Simulation summary

compound	symmetry	case	functional	remark	result
ZrSnS2Se2	Pm	sheet, 2 layers	DFT-LDA	doubtful	work function φ 6.34 eV
W2S3Se	Cm	sheet, 1 layer	HSE06 hybrid DFT	-	theoretical E_gap 2.42 eV